Calculations on tricarbonyl(cycloheptatriene)molybdenum adsorbed on a full inhibitor layer of butylphosphonic acid (bound by BuPO3H2 + OH* → PC4H10O3* + H2O; 3.4 per nm²) on amorphous SiO2 with 4.1 OH/nm² (1.45 nm² cell, gas at 10 Pa) with transition-state theory on rev-vdW-DF2//r2SCAN+rVV10 (remark: not checked against measurements; one patch of a glass that a learned potential made; the slab has a lower form; with estimated vibrations) yield a lg θ_eq for molecular adsorption at 250 °C, with no reactions considered of -9.4.

With transition-state theory on optB88-vdW//r2SCAN+rVV10, we obtain for MoCl5 adsorbed on a full inhibitor layer of tris(dimethylamino)(methyl)silane (bound by SiMe(NMe2)3 → SiC5H15N2* + C2H6N*; 1.3 per nm²) on clean (110) surface of tungsten (1.48 nm² cell, gas at 10 Pa) (remark: not checked against measurements; the inhibitors move aside, over an unknown barrier; with estimated vibrations) a lg θ_eq for molecular adsorption at 400 °C, with no reactions considered of 0.0.

With transition-state theory on rev-vdW-DF2//r2SCAN+rVV10, we obtain for tetrakis(dimethylamido)hafnium adsorbed on a full inhibitor layer of butanethiol (bound by BuSH → C4H9S* + ½ H2; 6.1 per nm²), less one molecule per cell, on clean (111) surface of copper (1.48 nm² cell, gas at 10 Pa) (remark: not checked against measurements; with estimated vibrations) a lg θ_eq for molecular adsorption at 250 °C, with no reactions considered of -10.4.

With transition-state theory on r2SCAN+rVV10, we obtain for MoF6 adsorbed on a full inhibitor layer of butanethiol (bound by BuSH → C4H9S* + ½ H2; 5.6 per nm²) on bare TiN(100) surface (1.78 nm² cell, gas at 10 Pa) (remark: not checked against measurements; its electronic state is in doubt; the adsorbed precursor is ionized, so this holds only at about one per cell; the reference layer relaxed to a lower form; with estimated vibrations) a lg θ_eq for molecular adsorption at 400 °C, with no reactions considered of -5.4.

With transition-state theory on ωB97M-V//r2SCAN+rVV10, we obtain for bis(ethylcyclopentadienyl)ruthenium adsorbed on a full inhibitor layer of HCOOH (bound by HCOOH + NH2* → CHO2* + NH3; 4.3 per nm²), less one molecule per cell, on amorphous Si3N4 surface with 4.3 NH2 nm⁻² and 4.3 NH nm⁻² (1.16 nm² cell, gas at 10 Pa) (remark: not checked against measurements; crowded by its periodic images; one patch of a glass that a learned potential made; the slab has a lower form; with estimated vibrations) a lg θ_eq for molecular adsorption at 250 °C, with no reactions considered of -4.1.

Calculations on MoCl5 adsorbed on a full inhibitor layer of 1,2,4-triazole (bound by triazole + OH* → C2H2N3* + H2O; 2.7 per nm²) on amorphous Al2O3 with 7.2 OH per nm² (1.11 nm² cell, gas at 10 Pa) with transition-state theory on r2SCAN+rVV10 (remark: not checked against measurements; one patch of a glass that a learned potential made; the slab has a lower form; with estimated vibrations) yield a lg θ_eq for molecular adsorption at 400 °C, with no reactions considered of -1.0.

With transition-state theory on optB88-vdW//r2SCAN+rVV10, we obtain for ethanol adsorbed on amorphous HfO2 with 6.7 OH/nm² (1.19 nm² cell, gas at 10 Pa) (remark: not checked against measurements; one patch of a glass that a learned potential made) a lg θ_eq for molecular adsorption at 250 °C, with no reactions considered of -2.5.

With transition-state theory on optB88-vdW//r2SCAN+rVV10, we obtain for bis(ethylcyclopentadienyl)ruthenium adsorbed on a full inhibitor layer of hexamethyldisilazane (bound by SiMe3(NHSiMe3) → Si2C6H18N* + ½ H2; 1.9 per nm²) on clean (0001) surface of ruthenium (1.57 nm² cell, gas at 10 Pa) (remark: not checked against measurements; with estimated vibrations) a lg θ_eq for molecular adsorption at 250 °C, with no reactions considered of -6.4.

Calculations on MoCl5 adsorbed on a full inhibitor layer of ethanol (bound by EtOH + OH* → C2H5O* + H2O; 4.7 per nm²), less one molecule per cell, on amorphous Ta2O5 with 4.7 OH/nm² (1.27 nm² cell, gas at 10 Pa) with transition-state theory on rev-vdW-DF2//r2SCAN+rVV10 (remark: not checked against measurements; it binds more strongly between the inhibitors; one patch of a glass that a learned potential made; rates may be too high at low temperature; the slab has a lower form; with estimated vibrations) yield a lg θ_eq for molecular adsorption at 400 °C, with no reactions considered of -6.9.

With transition-state theory on r2SCAN+rVV10, we obtain for 1,3-diisopropylimidazol-2-ylidene adsorbed on clean (110) surface of molybdenum (1.12 nm² cell, gas at 10 Pa) a lg θ_eq for molecular adsorption at 250 °C, with no reactions considered of 0.0.

With transition-state theory on optB88-vdW//r2SCAN+rVV10, we obtain for methoxo(methyl)bis(methylcyclopentadienyl)hafnium adsorbed on hydroxylated monoclinic ZrO2(-111), with 4.5 bridging OH per nm² (1.33 nm² cell, gas at 10 Pa) (remark: not checked against measurements; includes a rearrangement of the surface) a lg θ_eq for molecular adsorption at 250 °C, with no reactions considered of -3.3.